Calculated properties

r²SCAN+D4 gives LaAsTe in Pnma a calculated band gap of 0.23 eV.
DFT (r2SCAN) gives CrB-type calcium monosilicide a calculated band gap of 0.00 eV.
hybrid DFT (HSE06) predicts that Mg2GeO4 in Imma has a calculated band gap of 4.90 eV. Measurements on Mg2GeO4 (spinel, Fd-3m) find an optical gap of 5.1 eV (film, spectroscopic ellipsometry).
r²SCANh predicts that Tb$_{4}$O$_{4}$S$_{3}$ in Amm2 (remark: 4f levels left out) has a calculated band gap of 3.10 eV.